SrSb3 (C2/m, monoclinic) by DFT-LDA (remark: doubtful: it includes the strain energy of another functional's geometry) → formation energy -0.42 eV/atom